Calculated properties

At the PBEsol level, a (111) film of Y2Ni6B (about 9 Å thick (on the ordered crystal's own axes), with La for the outermost Y) shows a work function of 3.0 eV.